Al/Ir-terminated IrAl(110) with one Al atom 4.4 Å below the surface replaced by Sb was studied in BEEF-vdW on rescaled rev-vdW-DF2 geometries (remark: the same calculation in rev-vdW-DF2 missed its lab check on pure metals), where its substitution energy (Sb taken from gaseous SbH3 minus 3/2 H2, Al returned to solid Al) equals 2.40 eV.